platinum (110) surface, bare before adsorption, with 9.2 × 10¹⁴ Cl atoms/cm² adsorbed, 0.87 nm² cell / r2SCAN+rVV10 (remark: from a provisional projection; its electronic state is in doubt; r2SCAN+rVV10's magnetism here may be an artefact) / bond-averaged Cl-Pt ICOHP for added Cl atoms with Pt coordination number 2 -1.96 eV / average Cl–Pt ICOBI of added Cl atoms coordinated to 2 Pt 0.31